{"compound": "HCl on Ir(111) with one fcc-hollow O per four surface Ir atoms in a (2×2) arrangement", "system": "undissociated, 0.98 molecules/nm²", "method": "rev-vdW-DF2", "remark": "at best metastable, as a reacted form is lower in r2SCAN+rVV10", "shortest bond from adsorbate Cl to surface Ir [angstrom]": 2.57}